Simulation summary

* Y2CsF7 (Cmmm, orthorhombic), neutral fluorine vacancy (VF) (site 2 of 3), 40-atom cell: DFT (PBEsol) total spin magnetic moment of the cell 1 μ_B, largest local magnetic moment (spin contribution) 0.053 μ_B